Calculated properties

[LDA+SOC] monoclinic Hf4Zr2CN5 [C2/m, #12], (010) slab, t_film = 14.5 Å: computed band gap = 0.00 eV
[r2SCAN] orthorhombic ScNiNO [Pmmm, #47], neutral V(Sc) defect, 32-atom simulation cell: mean outward shift of the defect site's first shell of neighbours = 0.099 Å, largest shift of a host atom = 0.164 Å